DFT results

crystal, space group, case, theory, remark, electron affinity [eV]
KClF2(11-20) surface, #166, 6.5 Å thick layer, HSEsol, -, 2.1
Ga5NAs4(100) surface, #44, 3.8 Å thick layer, HISS, doubtful: this k-mesh is coarse for a metal, 3.4
SrHI, #129, "2D slab, 1 layer thick", r2SCAN+D3(BJ)-ATM, -, 2.3
SrCO3(110) surface, #40, 10.7 Å thick layer, HISS, -, 1.0
RuTlTeO6(11-20) surface, #149, 10.5 Å thick layer, DFT (r2SCAN), -, 6.0
K2CuCoH6, P-3m1, "(11-20) surface, 11.1 Å film", DFT (r2SCAN), -, 1.9
GaAl2PSb2(100) surface, #44, 6.3 Å thick layer, MS1, -, 4.8
RbAuS2(100) surface, #127, 15.3 Å thick layer, hybrid DFT (HSE06), -, 4.2
MoSeTe, #58, "2D slab, 3 layers thick", rVV10, -, 4.1
YSO(110) surface, #64, 10.2 Å thick layer, SCAN+rVV10, -, 2.3
Al3AsSb2(100) surface, #119, 6.4 Å thick layer, TASK, -, 4.7
BaS2(010) surface, #15, 4.7 Å thick layer, SCAN, -, 3.1
CrPS3Te, -, "Co at the Cr position (CoCr) in a sheet, site fraction 1/6", DFT (PBEsol), -, 5.2
FrNa2SbS4(100) surface, #121, 3.7 Å thick layer, DFT (PBEsol), -, 3.4
Cd5STe4, R3m, "(11-20) surface, 6.8 Å film", DFT (PBEsol), -, 3.9
Sc6ReO12(11-20) surface, #148, 9.2 Å thick layer, hybrid DFT (HSE06), -, 1.9
SrS3, -, "slab model of the (100) surface, approx. thickness 13 Å, Te instead of the outermost S", DFT (LDA), -, 4.2
As2O3, #4, "2D slab, 1 layer thick", HSE12, -, 1.6
RbMgAgTe2(100) surface, #119, 6.7 Å thick layer, hybrid DFT (HSE06), -, 2.8
Ga2Al3P5(100) surface, #5, 4.3 Å thick layer, HSE03, -, 4.4
BaTeS3, Pnma, "(001) surface, 11.0 Å film", WC, -, 2.8
Cs2AgRhF6(110) surface, #225, 6.2 Å thick layer, HSE12, -, 2.9
MgCd3Zn2S6, P31m, "(10-10) surface, 17.9 Å film", vdW-DF-cx, -, 4.1
BaCa3Se4(110) surface, #123, 9.2 Å thick layer, rev-vdW-DF2, -, 2.4